Calculated properties

| Compound | Symmetry | Functional | σ<sub>abs</sub>/V for a small spherical nanoparticle in water at λ = 400–700 nm [μm²/μm³] | σ<sub>abs</sub>/V for a small spherical nanoparticle in water at λ = 700–1350 nm [μm²/μm³] |
|---|---|---|---|---|
| Cu4Au3Zn2 | P-1 | r2SCAN | 28 | 1.1 |
| YIr2Sn2 | P4/nmm | r2SCAN | 18 | 6.1 |
| Zr3Zn2 | C2/m | r2SCAN | 13 | 4.7 |
| In3Te | I4/mmm | r²SCAN+rVV10 | 10 | 2.9 |
| Sr4Mg3In | P4/mmm | r2SCAN | 34 | 8.8 |
| Tb<sub>3</sub>Tl<sub>5</sub> | Cmcm | r2SCAN | 15 | 4.3 |
| V<sub>3</sub>Cu<sub>2</sub> | I4/mmm | r2SCAN | 10 | 3.7 |
| BaHgIn<sub>3</sub> | I4mm | r2SCAN | 14 | 5.2 |